Simulation summary

Formula  Space group  Functional  Result
pabstite (BaSnSi3O9)  -  DFT (r2SCAN)  longitudinal piezoelectric e constant maximised over direction 0.17 C m⁻²; maximum d_33 over all directions 1.5 pC/N; max. piezo charge constant d (shear mode) 2.9 pC/N; magnitude of d_h 0.0 pC/N; maximum g_33 over all directions 22.9 mV m/N; maximum thickness-mode electromechanical coupling coefficient k_t² 0.2 %
Mg2HgCdSe4  I-42m  r²SCAN+rVV10 and r²SCAN  longitudinal piezoelectric e constant maximised over direction 0.31 C m⁻²; maximum d_33 over all directions 7.0 pC/N; max. piezo charge constant d (shear mode) 12.6 pC/N; magnitude of d_h 0.0 pC/N; maximum g_33 over all directions 75.3 mV m/N; maximum thickness-mode electromechanical coupling coefficient k_t² 1.3 %
Be2Si2AsP3  C2  DFT (r2SCAN)  longitudinal piezoelectric e constant maximised over direction 0.22 C m⁻²; maximum d_33 over all directions 1.2 pC/N; max. piezo charge constant d (shear mode) 2.0 pC/N; magnitude of d_h 0.3 pC/N; maximum g_33 over all directions 13.4 mV m/N; maximum thickness-mode electromechanical coupling coefficient k_t² 0.3 %
half-Heusler TaFeSb  -  DFT (r2SCAN)  longitudinal piezoelectric e constant maximised over direction 1.82 C m⁻²; maximum d_33 over all directions 10.9 pC/N; max. piezo charge constant d (shear mode) 18.9 pC/N; magnitude of d_h 0.0 pC/N; maximum g_33 over all directions 32.8 mV m/N; maximum thickness-mode electromechanical coupling coefficient k_t² 3.5 %
BaAg2SiS4  I222  DFT (r2SCAN)  longitudinal piezoelectric e constant maximised over direction 0.04 C m⁻²; maximum d_33 over all directions 1.2 pC/N; max. piezo charge constant d (shear mode) 9.6 pC/N; magnitude of d_h 0.0 pC/N; maximum g_33 over all directions 12.2 mV m/N; maximum thickness-mode electromechanical coupling coefficient k_t² 0.0 %
CZTS (Cu2ZnSnS4)  Pmn21  DFT (r2SCAN)  longitudinal piezoelectric e constant maximised over direction 0.27 C m⁻²; maximum d_33 over all directions 2.8 pC/N; max. piezo charge constant d (shear mode) 4.3 pC/N; magnitude of d_h 0.6 pC/N; maximum g_33 over all directions 26.2 mV m/N; maximum thickness-mode electromechanical coupling coefficient k_t² 0.4 %
BaAg2SnSe4  I222  r²SCAN+rVV10 and r²SCAN  longitudinal piezoelectric e constant maximised over direction 0.12 C m⁻²; maximum d_33 over all directions 3.6 pC/N; max. piezo charge constant d (shear mode) 8.4 pC/N; magnitude of d_h 0.0 pC/N; maximum g_33 over all directions 32.1 mV m/N; maximum thickness-mode electromechanical coupling coefficient k_t² 0.2 %
La6FeSn2S14  P3  r²SCAN and HSE06  longitudinal piezoelectric e constant maximised over direction 1.33 C m⁻²; maximum d_33 over all directions 49.1 pC/N; max. piezo charge constant d (shear mode) 55.2 pC/N; magnitude of d_h 6.7 pC/N; maximum g_33 over all directions 166 mV m/N; maximum thickness-mode electromechanical coupling coefficient k_t² 11.1 %
K3B3O4(OH)4·2H2O  Cmc21  DFT (r2SCAN)  longitudinal piezoelectric e constant maximised over direction 0.23 C m⁻²; maximum d_33 over all directions 6.7 pC/N; max. piezo charge constant d (shear mode) 15.1 pC/N; maximum g_33 over all directions 118 mV m/N; maximum TSM electromechanical coupling k² 4.9 %; maximum effective transverse piezoelectric coefficient e_31,f 0.29 C m⁻²
NbPtGa  F-43m  DFT (r2SCAN)  longitudinal piezoelectric e constant maximised over direction 0.20 C m⁻²; maximum d_33 over all directions 1.1 pC/N; max. piezo charge constant d (shear mode) 1.9 pC/N; magnitude of d_h 0.0 pC/N; maximum g_33 over all directions 4.1 mV m/N; maximum thickness-mode electromechanical coupling coefficient k_t² 0.1 %
C4H8ClLiO2  P212121  r²SCAN+rVV10 and r²SCAN  longitudinal piezoelectric e constant maximised over direction 0.00 C m⁻²; maximum d_33 over all directions 0.2 pC/N; magnitude of d_h 0.0 pC/N; maximum thickness-mode electromechanical coupling coefficient k_t² 0.0 %; maximum TSM electromechanical coupling k² 0.0 %; maximum effective transverse piezoelectric coefficient e_31,f 0.01 C m⁻²
Pb9TiO11  P4  r²SCAN+rVV10 and r²SCAN  longitudinal piezoelectric e constant maximised over direction 0.09 C m⁻²; max. piezo charge constant d (shear mode) 2.9 pC/N; maximum thickness-mode electromechanical coupling coefficient k_t² 0.2 %; maximum TSM electromechanical coupling k² 0.1 %; maximum effective transverse piezoelectric coefficient e_31,f 0.02 C m⁻²; largest piezoelectric energy harvesting (PEH) figure of merit 0.01 GPa
Sr2V3O9  Cc  r²SCAN+U and HSE06  longitudinal piezoelectric e constant maximised over direction 0.73 C m⁻²; maximum d_33 over all directions 7.5 pC/N; max. piezo charge constant d (shear mode) 8.1 pC/N; magnitude of d_h 4.8 pC/N; maximum g_33 over all directions 54.6 mV m/N; maximum thickness-mode electromechanical coupling coefficient k_t² 3.1 %
Sr4Mg3F14  P-62m  DFT (r2SCAN)  longitudinal piezoelectric e constant maximised over direction 0.65 C m⁻²; maximum d_33 over all directions 9.3 pC/N; max. piezo charge constant d (shear mode) 18.5 pC/N; magnitude of d_h 0.0 pC/N; maximum g_33 over all directions 82.1 mV m/N; maximum thickness-mode electromechanical coupling coefficient k_t² 3.4 %
ZnGeSe2  P3m1  r²SCAN+rVV10 and r²SCAN  longitudinal piezoelectric e constant maximised over direction 1.12 C m⁻²; maximum d_33 over all directions 17.4 pC/N; max. piezo charge constant d (shear mode) 24.4 pC/N; magnitude of d_h 13.1 pC/N; maximum g_33 over all directions 114 mV m/N; maximum thickness-mode electromechanical coupling coefficient k_t² 11.5 %
Sr3FeMoO7  I4mm  r²SCAN+U and PBEsol+U  longitudinal piezoelectric e constant maximised over direction 1.51 C m⁻²; maximum d_33 over all directions 15.3 pC/N; max. piezo charge constant d (shear mode) 41.6 pC/N; magnitude of d_h 4.7 pC/N; maximum g_33 over all directions 55.4 mV m/N; maximum thickness-mode electromechanical coupling coefficient k_t² 5.6 %
TiRhAs  F-43m  DFT (r2SCAN)  longitudinal piezoelectric e constant maximised over direction 0.50 C m⁻²; maximum d_33 over all directions 3.3 pC/N; max. piezo charge constant d (shear mode) 5.7 pC/N; magnitude of d_h 0.0 pC/N; maximum g_33 over all directions 14.8 mV m/N; maximum thickness-mode electromechanical coupling coefficient k_t² 0.4 %
C3H4KN7O  P21  r²SCAN+rVV10 and r²SCAN  longitudinal piezoelectric e constant maximised over direction 0.24 C m⁻²; maximum d_33 over all directions 3.6 pC/N; max. piezo charge constant d (shear mode) 7.8 pC/N; magnitude of d_h 3.4 pC/N; maximum g_33 over all directions 83.6 mV m/N; maximum thickness-mode electromechanical coupling coefficient k_t² 2.2 %
lanthanum formate (La(HCO2)3)  R3m  DFT (r2SCAN)  longitudinal piezoelectric e constant maximised over direction 0.34 C m⁻²; maximum d_33 over all directions 7.1 pC/N; max. piezo charge constant d (shear mode) 13.8 pC/N; magnitude of d_h 2.4 pC/N; maximum g_33 over all directions 99.6 mV m/N; maximum thickness-mode electromechanical coupling coefficient k_t² 1.9 %
BaFe2(PO4)2  P1  r²SCAN+U and HSE06  longitudinal piezoelectric e constant maximised over direction 0.30 C m⁻²; maximum d_33 over all directions 3.9 pC/N; max. piezo charge constant d (shear mode) 9.4 pC/N; magnitude of d_h 0.6 pC/N; maximum g_33 over all directions 42.3 mV m/N; maximum thickness-mode electromechanical coupling coefficient k_t² 0.6 %
ordered CdTe0.75S0.25  Pmn21  r²SCAN+rVV10 and r²SCAN  longitudinal piezoelectric e constant maximised over direction 0.19 C m⁻²; maximum d_33 over all directions 4.6 pC/N; max. piezo charge constant d (shear mode) 9.1 pC/N; magnitude of d_h 0.6 pC/N; maximum g_33 over all directions 49.0 mV m/N; maximum thickness-mode electromechanical coupling coefficient k_t² 0.5 %
Ba2ScInS5  Cmc21  r²SCAN+rVV10 and r²SCAN  longitudinal piezoelectric e constant maximised over direction 0.26 C m⁻²; maximum d_33 over all directions 3.7 pC/N; max. piezo charge constant d (shear mode) 5.8 pC/N; magnitude of d_h 3.8 pC/N; maximum g_33 over all directions 32.3 mV m/N; maximum thickness-mode electromechanical coupling coefficient k_t² 0.7 %
CaMnTeO6  P312  r²SCAN+U and HSE06  longitudinal piezoelectric e constant maximised over direction 0.26 C m⁻²; maximum d_33 over all directions 1.8 pC/N; max. piezo charge constant d (shear mode) 3.6 pC/N; magnitude of d_h 0.0 pC/N; maximum g_33 over all directions 16.3 mV m/N; maximum thickness-mode electromechanical coupling coefficient k_t² 0.2 %
Nd3FeO6  Cmc21  r²SCAN+U and HSE06  longitudinal piezoelectric e constant maximised over direction 0.21 C m⁻²; maximum d_33 over all directions 2.4 pC/N; max. piezo charge constant d (shear mode) 5.9 pC/N; magnitude of d_h 0.4 pC/N; maximum g_33 over all directions 18.6 mV m/N; maximum thickness-mode electromechanical coupling coefficient k_t² 0.2 %
Ba2Zn2O2TeSe  P3m1  DFT (r2SCAN)  longitudinal piezoelectric e constant maximised over direction 0.33 C m⁻²; maximum d_33 over all directions 5.7 pC/N; max. piezo charge constant d (shear mode) 11.2 pC/N; magnitude of d_h 2.2 pC/N; maximum g_33 over all directions 53.6 mV m/N; maximum thickness-mode electromechanical coupling coefficient k_t² 1.2 %
AgZnGaS3  Cm  DFT (r2SCAN)  longitudinal piezoelectric e constant maximised over direction 0.27 C m⁻²; maximum d_33 over all directions 3.5 pC/N; max. piezo charge constant d (shear mode) 6.8 pC/N; magnitude of d_h 0.2 pC/N; maximum g_33 over all directions 44.5 mV m/N; maximum thickness-mode electromechanical coupling coefficient k_t² 0.7 %
BaAg2GeSe2S2  C2  r²SCAN+rVV10 and r²SCAN  longitudinal piezoelectric e constant maximised over direction 0.28 C m⁻²; maximum d_33 over all directions 7.7 pC/N; max. piezo charge constant d (shear mode) 16.3 pC/N; magnitude of d_h 4.1 pC/N; maximum g_33 over all directions 67.7 mV m/N; maximum thickness-mode electromechanical coupling coefficient k_t² 1.3 %
Ba7Nb3O15  P1  r²SCAN and HSE06  longitudinal piezoelectric e constant maximised over direction 0.24 C m⁻²; magnitude of d_h 1.6 pC/N; maximum g_33 over all directions 35.0 mV m/N; maximum thickness-mode electromechanical coupling coefficient k_t² 0.2 %; maximum effective transverse piezoelectric coefficient e_31,f 0.49 C m⁻²; largest piezoelectric energy harvesting (PEH) figure of merit 1.1 GPa
ZnScGaO4  R3m  DFT (r2SCAN)  longitudinal piezoelectric e constant maximised over direction 0.46 C m⁻²; maximum d_33 over all directions 2.8 pC/N; max. piezo charge constant d (shear mode) 5.1 pC/N; magnitude of d_h 0.3 pC/N; maximum g_33 over all directions 22.8 mV m/N; maximum thickness-mode electromechanical coupling coefficient k_t² 0.5 %
SrLa3MgAlO8  Amm2  DFT (r2SCAN)  longitudinal piezoelectric e constant maximised over direction 0.53 C m⁻²; maximum d_33 over all directions 2.7 pC/N; max. piezo charge constant d (shear mode) 5.1 pC/N; magnitude of d_h 1.1 pC/N; maximum g_33 over all directions 8.4 mV m/N; maximum thickness-mode electromechanical coupling coefficient k_t² 0.3 %
YBi2ScO6  R3  DFT (r2SCAN)  longitudinal piezoelectric e constant maximised over direction 4.56 C m⁻²; maximum d_33 over all directions 111 pC/N; max. piezo charge constant d (shear mode) 208 pC/N; magnitude of d_h 45.9 pC/N; maximum g_33 over all directions 144 mV m/N; maximum thickness-mode electromechanical coupling coefficient k_t² 48.1 %
BaPdIrO6  P312  r²SCAN and HSE06  longitudinal piezoelectric e constant maximised over direction 0.17 C m⁻²; maximum d_33 over all directions 3.2 pC/N; max. piezo charge constant d (shear mode) 7.6 pC/N; magnitude of d_h 0.0 pC/N; maximum g_33 over all directions 22.9 mV m/N; maximum thickness-mode electromechanical coupling coefficient k_t² 0.1 %